Simulation summary

Compound	Symmetry	Theory	Remark	Result
InPSSe3	P1	r2SCAN meta-GGA	-	harmonic mean of the directional hole effective masses 0.727 mₑ; Hill shear modulus 11.98 GPa; VRH-averaged elastic modulus E 29.97 GPa; Voigt-Reuss-Hill Poisson ratio ν_VRH 0.251; longitudinal acoustic velocity (polycrystalline average) 2.958 km/s
In3AlGa2Sb6	P31m	HSE06 hybrid DFT	-	harmonic mean of the directional hole effective masses 0.089 mₑ
Sr4Mg2SbAs3	Cm	WC	-	harmonic mean of the directional hole effective masses 0.363 mₑ; energy relative to the composition-weighted average of Sr2MgSb2 and Sr2MgAs2 in their Cmc21 forms 1.558 meV/atom
Al5As3Sb2	R3m	DFT (PBEsol)	-	harmonic mean of the directional hole effective masses 0.217 mₑ
Mg2Zn2STe3	Cm	vdW-DF3-opt2	-	harmonic mean of the directional hole effective masses 0.300 mₑ
CsBrF2	Pnnm	r2SCAN meta-GGA	-	harmonic mean of the directional hole effective masses 3.096 mₑ; highest Γ-point phonon frequency of the simulation cell 449.1 cm-1
LiZrRuBi	F-43m	DFT (PBEsol)	-	harmonic mean of the directional hole effective masses 0.637 mₑ; Hill shear modulus 57.73 GPa; VRH-averaged elastic modulus E 151.1 GPa; C11 188.5 GPa; C12 103.2 GPa
Na2ScPS4	P2/m	r2SCAN+D3(BJ)-ATM	-	harmonic mean of the directional hole effective masses 0.398 mₑ
Sr2LuBiO6	C2/m	AM05	doubtful	harmonic mean of the directional hole effective masses 1.504 mₑ
Ba2Ag2SeTeCl2	P4mm	DFT (PBEsol)	-	harmonic mean of the directional hole effective masses 0.507 mₑ; Hill shear modulus 14.90 GPa; VRH-averaged elastic modulus E 39.81 GPa; C11 71.32 GPa; C12 24.40 GPa
BeSiSb2	I-42d	r2SCAN meta-GGA	-	harmonic mean of the directional hole effective masses 0.170 mₑ; Hill shear modulus 44.58 GPa; VRH-averaged elastic modulus E 108.0 GPa; C11 106.5 GPa; C12 40.98 GPa
SiSnGe2O8	Imm2	r2SCAN meta-GGA	-	harmonic mean of the directional hole effective masses 1.345 mₑ
Ba4Te3O	Pm-3m	r2SCAN meta-GGA	-	harmonic mean of the directional hole effective masses 1.381 mₑ
Rb2Na2HfTe4	C222	DFT (PBEsol)	-	harmonic mean of the directional hole effective masses 0.831 mₑ
RaTiO3	Pm-3m	r2SCAN+D3(BJ)-ATM	-	harmonic mean of the directional hole effective masses 0.579 mₑ
NaLiAgSb	F-43m	TASK	-	harmonic mean of the directional hole effective masses 0.155 mₑ